First-principles data

1. IrSr6Zn2 in P21/c, 193Ir Mössbauer spectroscopy: DFT (r2SCAN) Ir isomer shift relative to Ir metal 3.20 mm/s
2. Cu2Ge2LaMg2 in R-3m: DFT (r2SCAN) ΔE_f -0.46 eV atom⁻¹
3. CsLiS3Ti in Cmcm: r²SCAN + SOC valence-band spin splitting Δ_v 0.00 meV, valence-band spin-splitting strength α_v 0.00 eV Å, spin splitting Δ_CB 0.00 meV, CB spin-splitting coefficient α 0.00 eV Å
4. Ca2Mg3Pd4 in Cmce: DFT (r2SCAN) product of resistivity and electron mean free path along the least favourable axis 27.4 ×10⁻¹⁶ Ω m²
5. Cu4Si2Ti3 in P-62m: DFT (r2SCAN) reflectivity for light of wavelength 450 nm 47 %, reflectivity for light of wavelength 550 nm 57 %, reflectivity for light of wavelength 633 nm 58 %, reflectivity for light of wavelength 650 nm 58 %
6. Au in I4/mmm: DFT (r2SCAN) (remark: elastically unstable) single-crystal elastic constant C11 141 GPa, single-crystal elastic constant C12 143 GPa, single-crystal elastic constant C13 145 GPa, single-crystal elastic constant C33 214 GPa, single-crystal elastic constant C44 30.6 GPa, single-crystal elastic constant C66 57.4 GPa
7. MgHgS2 in Pna21: DFT (r2SCAN) n(Hg 5d) per atom summed over filled states 10, band center ε_5d − E_VBM of occupied Hg states -5.83 eV, n(S 3p) per atom summed over filled states 5.3, band center ε_3p − E_VBM of occupied S states -1.87 eV
8. B4O8Po in C2/c: DFT (r2SCAN) computed E_g (direct) 4.54 eV, computed E_gap with SO coupling 3.40 eV